DFT results

With HSE06 ΔSCF on r2SCAN+rVV10 geometries, we obtain for a surface O atom (bonded to Si, and to V of the adsorbate; 0.1 Å above the adsorbate-free surface's top heavy atom) beside the adsorbed product of the step O-VOCl2* + H2O → O-VCl2(OH)2* (earlier: VOCl3 binds at O-H and loses Cl as HCl) on OH-terminated α-cristobalite SiO2(101) bearing 4.9 single Si–OH groups per square nanometer (adsorption density 0.61 nm⁻²) (remark: its lab check passed, but had no case like this; the product may have lower forms) an O 1s binding energy (referenced to the vacuum level of the adsorbate-free surface, calibrated to one measured line) of 537.31 eV and a binding energy offset of the oxygen 1s photoemission peak from the substrate's own peak of -0.64 eV.
With r2SCAN, we obtain for a silicon vacancy (V_Si) in the vicinity of the Si(001)-Si4O5N2 interface (7.7 Å into the Si from interface 1, Si coordination 4) (remark: one site in one model; the same calculation in HSE06 missed its lab check) an effective Hubbard correlation energy U of the defect at charge -2 of 0.54 eV.
Calculations on a Si atom (bonded to 1 H at 1.47 Å, 2 O at 1.62 to 1.76 Å and 1 Si at 2.31 Å; bonded to the added H; 0.2 Å into the Si0.75Ge0.25 from the interface) at interstitial H (charge +1; 0.4 Å into the amorphous SiO2 from the interface) in a stack of Si0.75Ge0.25(001)/SiO2 heterostructure with the Si0.75Ge0.25 epitaxially strained to Si with r2SCAN ΔSCF on HSE06 geometries (remark: atoms' shifts narrowly missed their lab check; one small model of the interface; the alloy is an ordered stand-in; includes a wider rearrangement of the stack; the frozen core made Si's shifts 12% too large in test molecules) yield a Si 2p XPS peak shift towards higher binding energy from the mean peak position inside defect-free Si0.75Ge0.25 of 2.82 eV.
With PBEsol on rescaled r2SCAN geometries, we obtain for He bound to the Si vacancy in TiSi2 (Cmcm) (lowest-energy Si site) (remark: not checked against measurements) a common logarithm of the vacancy content per matrix atom that puts half of the He in He–vacancy complexes at 100 °C of -31.4, a common logarithm of the vacancy content per matrix atom that puts half of the He in He–vacancy complexes at 400 °C of -17.9 and a common logarithm of the vacancy content per matrix atom that puts half of the He in He–vacancy complexes at 800 °C of -11.7.
With PBEsol on r2SCAN geometries, we obtain for solute Nb atoms in TaC (Fm-3m) (element-rich limits at μi = μi(pure element) or where a vacancy formation energy reaches zero, other compounds neglected) (remark: not checked against measurements) an activation energy for interstitial diffusion at equilibrium under Ta-rich conditions, referenced to the most stable site of 13.16 eV and an activation energy for interstitial diffusion at equilibrium under C-rich conditions, referenced to the most stable site of 13.59 eV.
Calculations on the breaking of the Si-N bond of the SiN_x model cluster SiF3-NHSiF3 by the HF/H3O⁺ pair in water (extra explicit H2O: 3, etchant: 1 mol/L, preassociated, mechanism: associative) with ωB97M-V/SMD//B3LYP-D4 (remark: this method missed its lab check; rough, as its top isn't a saddle; ωB97M-V's Si-N barriers are far below those from measured etch rates) yield an in vacuo electronic energy contribution to the free energy of activation at 25 °C of -9.7 kJ mol⁻¹, a continuum solvation correction ΔΔG_solv to the free-energy barrier at 25 °C of -21.2 kJ mol⁻¹, a zero-point correction to the Gibbs free energy barrier at 25 °C of 9.3 kJ mol⁻¹, a thermal enthalpy term ΔH‡_therm of the Gibbs energy of activation at 25 °C of 4.8 kJ mol⁻¹ and an entropy correction (-TΔS) to the Gibbs activation energy at 25 °C of 45.5 kJ mol⁻¹.
With r2SCAN, we obtain for a pair made of a substitutional magnesium impurity at the silicon site and a substitutional vanadium impurity at the silicon site in 4H-SiC (4H polytype, charge +1, Cs symmetry, atom: the defect's Mg, with 4 C as neighbours) a largest eigenvalue of the on-site force-constant matrix (all other atoms held fixed) of 12.5 eV/Å², an on-site force constant along the intermediate principal axis (all other atoms fixed) of 10.7 eV/Å² and a lowest eigenvalue of the single-atom Hessian (all other atoms frozen) of 8.16 eV/Å².
With PBEsol ΔSCF on r2SCAN+rVV10 geometries, we obtain for a C atom (bonded to 3 H and N; one of 4 alike) of intact adsorbed SiH2(NMe2)2 on clean (0001)-oriented α-Al2O3 surface (adsorption density 0.73 nm⁻²) (remark: not checked against measurements; partly dissociated, with a bond stretched by over 18%; a bond of the surface opens) a core-level C 1s binding-energy shift (relative to C bonded to 3 H and N in gaseous SiH2(NMe2)2) of -0.52 eV.